First-principles data

Q: What does MS1 give for a (001)-oriented surface of low-temperature orthorhombic sodium cyanide (space group Pmmn, orthorhombic) (19.4 Å thick)?
A: The computed minimum direct band gap is 5.170 eV.

Task: estimate the r²SCAN result for a 2D sheet of hexagonal WTe2 (tungsten ditelluride) (space group P-6m2, hexagonal) (3 monolayers).
Answer: computed minimum direct band gap 1.127 eV

Task: estimate the HSE06 result for a (110)-oriented surface of cubic Ra2PbTeO6 (space group Fm-3m, cubic) (12.3 Å thick).
Answer: computed minimum direct band gap 3.067 eV

Task: estimate the HISS+SOC result for tetragonal CdHg2S3 (space group I-4m2, tetragonal).
Answer: computed minimum direct band gap 1.315 eV

Task: estimate the PBEsol result for a (001)-oriented surface of orthorhombic TlCdBr3 (space group Pnma, orthorhombic) (15.2 Å thick).
Answer: computed minimum direct band gap 2.803 eV

Q: What does HSE12s give for a (001)-oriented surface of monoclinic YAl3O6 (space group C2/c, monoclinic) (10.2 Å thick)?
A: The computed minimum direct band gap is 5.578 eV.

Q: What does LDA give for a (010)-oriented surface of monoclinic LuO2 (space group C2/m, monoclinic) (7.1 Å thick)?
A: The computed minimum direct band gap is 2.432 eV.

Task: estimate the r²SCAN result for the (001) surface of K2CdGeSe4 (space group I-42m) (10.2 Å film).
Answer: computed minimum direct band gap 0.173 eV

Q: What does r²SCAN give for a (110)-oriented surface of monoclinic Sr2AuN (space group P21/m, monoclinic) (8.9 Å thick)?
A: The computed minimum direct band gap is 0.421 eV.

Task: estimate the HSE06 result for a (001)-oriented surface of orthorhombic CaCuO2 (space group Cmcm, orthorhombic) (3.8 Å thick).
Answer: computed minimum direct band gap 1.540 eV

Task: estimate the HSE06 result for a (010)-oriented surface of orthorhombic RaMg2S3 (space group Immm, orthorhombic) (10.4 Å thick).
Answer: computed minimum direct band gap 3.315 eV

Task: estimate the LDA result for orthorhombic Sr2CaP4 (space group Fdd2, orthorhombic).
Answer: computed minimum direct band gap 0.923 eV

Q: What does sX-LDA give for a (100)-oriented surface of tetragonal RbKMgH4 (space group I4mm, tetragonal) (4.1 Å thick)?
A: The computed minimum direct band gap is 3.201 eV.

Q: What does HSE06 give for MgCu2In2S5 (space group Cm)?
A: The computed minimum direct band gap is 1.308 eV.

Task: estimate the rVV10 result for a (11-20) slab of ordered Mg0.5Hg0.5I (slab thickness of about 8 Å, indexed in the ordered cell, I atoms nearest the surface replaced with Br).
Answer: computed minimum direct band gap 2.055 eV

Task: estimate the TM result for a (010)-oriented surface of triclinic RbSbS2 (space group P-1, triclinic) (9.2 Å thick).
Answer: computed minimum direct band gap 1.978 eV

Q: What does HSE06 give for a (11-20)-oriented surface of hexagonal KCuTe (space group P63/mmc, hexagonal) (11.0 Å thick)?
A: The computed minimum direct band gap is 2.194 eV.

Task: estimate the PBEsol result for a (100)-oriented surface of orthorhombic Sr2CdPAs (space group Cmc21, orthorhombic) (8.7 Å thick).
Answer: computed minimum direct band gap 0.476 eV

Task: estimate the PBEsol result for a (010)-oriented surface of monoclinic CuCd2GaS4 (space group Cm, monoclinic) (7.8 Å thick).
Answer: computed minimum direct band gap 1.087 eV

Q: What does MS0 give for trigonal SrAg2SeTe (space group P3m1, trigonal)?
A: The computed minimum direct band gap is 0.676 eV.

Q: What does r²SCAN give for a (100)-oriented surface of tetragonal ordered CdSe0.5Te0.5 (space group P4/nmm, tetragonal) (8.3 Å thick)?
A: The computed minimum direct band gap is 1.327 eV.

Q: What does r²SCAN+SOC give for a (100)-oriented surface of tetragonal BaRuIrGe2 (space group I-4m2, tetragonal) (8.5 Å thick) (remark: doubtful: the gap is so narrow that the bands may be crossed or inverted)?
A: The computed minimum direct band gap is 0.170 eV.

Task: estimate the N12-SX result for a (11-20)-oriented surface of trigonal ordered In0.25Al0.75As (space group P3m1, trigonal) (8.2 Å thick).
Answer: computed minimum direct band gap 2.348 eV

Task: estimate the MS2 result for a 2D sheet of monoclinic HfS2Cl2 (space group C2/m, monoclinic) (1-layer slab).
Answer: computed minimum direct band gap 2.101 eV

Task: estimate the HSE03 result for trigonal RbK2I3 (space group P-3m1, trigonal).
Answer: computed minimum direct band gap 4.627 eV and directional harmonic mean hole mass ⟨1/mh*⟩⁻¹ 1.155 mₑ

Task: estimate the HSE06 result for the (001) surface of NaP (space group P212121) (10.0 Å film).
Answer: computed minimum direct band gap 1.679 eV

Task: estimate the HSE06 result for a (010)-oriented surface of orthorhombic CsKZnSn (space group Ama2, orthorhombic) (12.3 Å thick) (remark: doubtful: the gap is so narrow that the bands may be crossed or inverted).
Answer: computed minimum direct band gap 0.089 eV

Task: estimate the HSE06 result for a (010)-oriented surface of monoclinic ordered Cd0.25Zn0.75S0.5Se0.5 (space group Cm, monoclinic) (5.9 Å thick).
Answer: computed minimum direct band gap 2.959 eV

Task: estimate the HLE16 result for monoclinic ordered InGa0.5Al0.5Se3 (space group C2/c, monoclinic).
Answer: computed minimum direct band gap 1.260 eV

Task: estimate the HSE06 result for a (001)-oriented surface of tetragonal GaP (gallium phosphide) (space group P42/mnm, tetragonal) (7.7 Å thick).
Answer: computed minimum direct band gap 2.374 eV
Experimentally, bulk GaP (zincblende, F-43m) has a smallest direct gap of 2.8 eV (0 K).

Task: estimate the MGGAC result for a 2D sheet of monoclinic WMo2S5Te (space group Cm, monoclinic) (2 monolayers).
Answer: computed minimum direct band gap 0.934 eV

Task: estimate the r²SCAN result for a (010) slab of SiS2 (silicon disulfide) (with a thickness of about 12 Å).
Answer: computed minimum direct band gap 2.948 eV